DFT results

1. amorphous Al2O3 surface at a coverage of 7.2 OH per nm², surface Al atom (bonded to 5 O, and to O of the adsorbate; 2.0 Å below the adsorbate-free surface's top heavy atom) beside intact adsorbed MeOH, coverage 0.90 per nm²: HSE06 ΔSCF on r²SCAN+rVV10 geometries (remark: one small patch, and a learned potential made the glass; the surface is metastable, as it has a lower form; its calibration, in a metal, may not carry over) Al 2p3/2 BE (vs. E_vac of the adsorbate-free surface, one-point calibration to experiment) 79.93 eV